HSE06 hybrid DFT predicts that the S–vacancy pair (S_C–V_C) in cubic diamond (C) (charge -1, spin 1/2, about D3d symmetry, nucleus: C with 4 C at 1.52 to 1.55 Å, 2.67 Å from the atom with the most spin, mean of 12 alike) has a carbon-13 contact hyperfine coupling of -4.20 MHz, an axial component b of the carbon-13 hyperfine tensor (A∥ = a + 2b) of 0.34 MHz, an atomic spin population (Voronoi partitioning) of -0.001 electrons, a net s-electron spin within the atom's projector augmented-wave sphere of -0.001 electrons and a local p-channel spin population (PAW-sphere projection) of -0.002 electrons.
HSE06 hybrid DFT predicts that Au at the Si position (Au_Si) in 4H-CSi (4H polytype, charge -1, spin 1, on the hexagonal site of Si, about Cs symmetry, nucleus: C with 4 Si at 1.87 to 1.89 Å, 4.78 Å from the atom with the most spin, mean of 4 alike) (remark: the ground state is unsure) has a carbon-13 contact hyperfine coupling of 7.44 MHz, an axial component b of the carbon-13 hyperfine tensor (A∥ = a + 2b) of 2.21 MHz, an atomic spin population (Voronoi partitioning) of 0.038 electrons, a net s-electron spin within the atom's projector augmented-wave sphere of 0.003 electrons and a local p-channel spin population (PAW-sphere projection) of 0.023 electrons.